Computed values

1. the reaction MoBr4* → MoBr3* + Br* on Mo(110) precovered with 3.6 C2H5 per nm², 1.12 nm² cell: rev-vdW-DF2 (remark: the saddle has no imaginary mode on a rigid slab; an earlier saddle may be higher; further bonds break past the saddle) Mo-Br distance in the transition state (breaking bond) 3.42 Å, net Bader charge on the adsorbate in the transition state -1.58 e, zero-point correction to the forward barrier -0.01 eV
2. MoBr$_4$* dissociation into MoBr$_3$* and Br* on the Si-terminated (112) surface of tetragonal MoSi$_2$ with 7.3 preadsorbed H atoms per nm², in-plane cell area 1.24 nm²: rev-vdW-DF2 (remark: the surface itself rearranges; the layer rearranges into a higher form than its reference, and a lower one may exist) Mo-Br distance in the transition state (breaking bond) 3.35 Å, magnitude of the transition state's imaginary frequency (rigid slab) 43 cm-1, net Bader charge on the adsorbate in the transition state -1.15 e, zero-point correction to the forward barrier -0.01 eV